Calculated properties

## ScNiPt4 [#65]
MACE-MPA-0 (machine-learned potential) results
volume: 17 Å^3/atom

## PdZrWSe6 [#8]
r²SCAN+D3(BJ) results
volume: 22 Å^3/atom

## BeZnSiGeAs4 [#82]
hybrid DFT (HSE06) results
volume: 21 Å^3/atom

## Au2InSbO4 [#10]
SevenNet-0 (machine-learned potential) results
volume: 16 Å^3/atom